Calculated properties

Zn3Mg (space group No. 194)
functional: r2SCAN
Bader volume averaged over Mg sites: 5.9 Å^3
Bader volume averaged over Zn sites: 18.8 Å^3

C10H19N2O4P (space group No. 4)
functional: r2SCAN+rVV10
Bader volume averaged over C sites: 7.6 Å^3
Bader volume averaged over H sites: 6.8 Å^3
Bader volume averaged over P sites: 3.8 Å^3
Bader volume averaged over O sites: 16.3 Å^3
Bader volume averaged over N sites: 14.2 Å^3

Na4V2(PO4)3 (space group Cc)
functional: r2SCAN+U
Bader volume averaged over Na sites: 8.6 Å^3
Bader volume averaged over V sites: 9.0 Å^3
Bader volume averaged over P sites: 2.8 Å^3
Bader volume averaged over O sites: 15.4 Å^3

Sc3RuSi3 (space group Pnma)
functional: r2SCAN
Bader volume averaged over Sc sites: 11.3 Å^3
Bader volume averaged over Ru sites: 22.8 Å^3
Bader volume averaged over Si sites: 21.0 Å^3

Sn2Pd2Eu3 (space group No. 57)
functional: r2SCAN
Bader volume averaged over Eu sites: 22.2 Å^3
Bader volume averaged over Pd sites: 25.4 Å^3
Bader volume averaged over Sn sites: 33.0 Å^3

Zr2NbIr (space group P4/mmm)
functional: r2SCAN
Bader volume averaged over Zr sites: 14.5 Å^3
Bader volume averaged over Nb sites: 19.7 Å^3
Bader volume averaged over Ir sites: 25.7 Å^3

C6H24F2N12O10P2 (space group No. 1)
functional: r2SCAN+rVV10
Bader volume averaged over C sites: 4.0 Å^3
Bader volume averaged over H sites: 2.5 Å^3
Bader volume averaged over P sites: 3.0 Å^3
Bader volume averaged over O sites: 17.4 Å^3
Bader volume averaged over N sites: 15.4 Å^3
Bader volume averaged over F sites: 16.8 Å^3

Be2BiRbCl8 (space group No. 148)
functional: r2SCAN+rVV10
Bader volume averaged over Rb sites: 27.9 Å^3
Bader volume averaged over Bi sites: 20.3 Å^3
Bader volume averaged over Be sites: 1.8 Å^3
Bader volume averaged over Cl sites: 30.4 Å^3

AlNdGe2O7 (space group No. 14)
functional: r2SCAN
Bader volume averaged over Nd sites: 15.7 Å^3
Bader volume averaged over Al sites: 3.5 Å^3
Bader volume averaged over Ge sites: 7.7 Å^3
Bader volume averaged over O sites: 14.2 Å^3

GaAu6Cu (space group No. 139)
functional: r2SCAN
Bader volume averaged over Cu sites: 11.0 Å^3
Bader volume averaged over Au sites: 18.2 Å^3
Bader volume averaged over Ga sites: 11.6 Å^3

C18H8N5S2 (space group No. 11)
functional: r2SCAN+rVV10
Bader volume averaged over C sites: 9.8 Å^3
Bader volume averaged over H sites: 6.0 Å^3
Bader volume averaged over N sites: 19.9 Å^3
Bader volume averaged over S sites: 20.8 Å^3

CdFeNpO6 (space group P42nm)
functional: r2SCAN+U
Bader volume averaged over Cd sites: 13.7 Å^3
Bader volume averaged over Fe sites: 7.8 Å^3
Bader volume averaged over Np sites: 13.3 Å^3
Bader volume averaged over O sites: 13.3 Å^3

IrTi6N4 (space group No. 63)
functional: r2SCAN
Bader volume averaged over Ti sites: 8.9 Å^3
Bader volume averaged over Ir sites: 24.9 Å^3
Bader volume averaged over N sites: 11.6 Å^3

AlCuBrCl3 (space group No. 1)
functional: r2SCAN+rVV10
Bader volume averaged over Cu sites: 15.0 Å^3
Bader volume averaged over Al sites: 4.8 Å^3
Bader volume averaged over Br sites: 35.4 Å^3
Bader volume averaged over Cl sites: 30.7 Å^3

HoRh3B2 (space group P6/mmm)
functional: r2SCAN
Bader volume averaged over Ho sites: 14.7 Å^3
Bader volume averaged over Rh sites: 15.8 Å^3
Bader volume averaged over B sites: 7.8 Å^3

Sr8Sb5Br (space group No. 82)
functional: r2SCAN+rVV10
Bader volume averaged over Sr sites: 21.8 Å^3
Bader volume averaged over Sb sites: 54.8 Å^3
Bader volume averaged over Br sites: 42.2 Å^3

ZnCuZr2 (space group No. 123)
functional: r2SCAN
Bader volume averaged over Zr sites: 16.4 Å^3
Bader volume averaged over Cu sites: 18.8 Å^3
Bader volume averaged over Zn sites: 19.6 Å^3

C30H18N4O6 (space group P1)
functional: r2SCAN+rVV10
Bader volume averaged over C sites: 10.3 Å^3
Bader volume averaged over H sites: 6.3 Å^3
Bader volume averaged over O sites: 15.8 Å^3
Bader volume averaged over N sites: 11.2 Å^3

Ni9VMg2 (space group No. 123)
functional: r2SCAN
Bader volume averaged over Mg sites: 4.8 Å^3
Bader volume averaged over V sites: 9.0 Å^3
Bader volume averaged over Ni sites: 13.1 Å^3

La2In3SnTe6 (space group C2/m)
functional: r2SCAN+rVV10
Bader volume averaged over La sites: 23.8 Å^3
Bader volume averaged over In sites: 27.4 Å^3
Bader volume averaged over Sn sites: 27.1 Å^3
Bader volume averaged over Te sites: 42.4 Å^3

PdRh6Cr5 (space group No. 71)
functional: r2SCAN
Bader volume averaged over Cr sites: 10.3 Å^3
Bader volume averaged over Rh sites: 16.3 Å^3
Bader volume averaged over Pd sites: 15.1 Å^3

PuSrRb2Br8 (space group No. 2)
functional: r2SCAN+U
Bader volume averaged over Rb sites: 29.7 Å^3
Bader volume averaged over Sr sites: 20.7 Å^3
Bader volume averaged over Pu sites: 19.4 Å^3
Bader volume averaged over Br sites: 42.4 Å^3

NbIr2Te6 (space group C2/m)
functional: r2SCAN+rVV10
Bader volume averaged over Ir sites: 20.2 Å^3
Bader volume averaged over Nb sites: 16.0 Å^3
Bader volume averaged over Te sites: 28.6 Å^3

Sr3IO6 (space group No. 148)
functional: r2SCAN
Bader volume averaged over Sr sites: 17.9 Å^3
Bader volume averaged over I sites: 11.2 Å^3
Bader volume averaged over O sites: 17.1 Å^3